DFT results

Crystal; Symmetry; Functional; Remark; Energy relative to the P42/m structure [meV/atom]
PtSe; F-43m; PET-MAD-S 1.6 (machine-learned potential); -; 349.2
PdS; Fm-3m; LDA; doubtful: it includes the strain energy of another functional's geometry; 180.6